First-principles data

r²SCAN with hybrid band edges run on film of amorphous La₀.₆Al₀.₄O₀.₉₁N₀.₃₉ on 4H-SiC (remark: a learned potential made the glass) finished: valence band discontinuity (barrier for holes from 4H-SiC into La₀.₆Al₀.₄O₀.₉₁N₀.₃₉) = 0.475 eV
r²SCAN with hybrid band edges run on film of amorphous Al₀.₅La₀.₅O₀.₉₁N₀.₃₉ on 4H-SiC (remark: a learned potential made the glass) finished: valence band discontinuity (barrier for holes from 4H-SiC into Al₀.₅La₀.₅O₀.₉₁N₀.₃₉) = 0.655 eV
r²SCAN with HSE06 band edges run on amorphous HfO₂/Sc₃Au interface (remark: a learned potential made the glass; doubtful) finished: Schottky barrier Φ_p = 4.50 eV
r²SCAN with HSE06 band edges run on PtTa on amorphous SiO2 (remark: a learned potential made the glass; doubtful) finished: Schottky barrier Φ_p = 4.94 eV
r²SCAN with HSE06 band edges run on amorphous Al₂O₃/Al₃Ca interface (remark: a learned potential made the glass; doubtful) finished: Schottky barrier Φ_p = 4.97 eV
r²SCAN+rVV10 with HSE06 band edges run on monolayer Bi2Se3 on TiS2 (remark: this method failed a lab check: a barrier's change between two contacts, against spectra) finished: Schottky barrier Φ_p = 0.547 eV
r²SCAN with HSE06 band edges run on amorphous ZrO₂/Rh₃Ti interface (remark: a learned potential made the glass; doubtful) finished: Schottky barrier Φ_p = 3.39 eV
r²SCAN with hybrid band edges run on amorphous Y0.6Si0.4O1.24N0.31 on 4H-SiC (remark: a learned potential made the glass) finished: valence band discontinuity (barrier for holes from 4H-SiC into Y₀.₆Si₀.₄O₁.₂₄N₀.₃₁) = 1.35 eV
r²SCAN with HSE06 band edges run on CaIr on amorphous HfO2 (remark: a learned potential made the glass; doubtful) finished: Schottky barrier Φ_p = 4.51 eV
r²SCAN with hybrid band edges run on amorphous AlGaO3 on GaN (remark: a learned potential made the glass) finished: valence band discontinuity (barrier for holes from GaN into AlGaO₃) = 1.45 eV
r²SCAN with HSE06 band edges run on Ca3Pt on amorphous HfO2 (remark: a learned potential made the glass; doubtful) finished: Schottky barrier Φ_p = 4.57 eV
r²SCAN+rVV10 with HSE06 band edges run on graphite–1L Bi₂Se₃ interface (remark: this method failed a lab check: a barrier's change between two contacts, against spectra) finished: Schottky barrier Φ_p = 1.52 eV
r²SCAN with hybrid band edges run on film of amorphous SiO₂ on 4H-SiC (remark: a learned potential made the glass) finished: valence band discontinuity (barrier for holes from 4H-SiC into SiO₂) = 3.52 eV [expt.: the interface of SiO2 with SiC (4H): valence band offset 2.9 eV (SiC's edge is the higher, (0001) face, internal photoemission)]
r²SCAN with hybrid band edges run on amorphous Y0.6Si0.4O1.7 on GaN (remark: a learned potential made the glass) finished: valence band discontinuity (barrier for holes from GaN into Y₀.₆Si₀.₄O₁.₇) = 1.34 eV
r²SCAN with HSE06 band edges run on amorphous SiO₂/Tl interface (remark: a learned potential made the glass; doubtful) finished: Schottky barrier Φ_p = 5.64 eV
r²SCAN+rVV10 with HSE06 band edges run on cubic TiN (100) on tetragonal Bi₂OS₂ (001) (remark: this method failed a lab check: a barrier's change between two metals on one substrate) finished: Schottky barrier Φ_p = 1.38 eV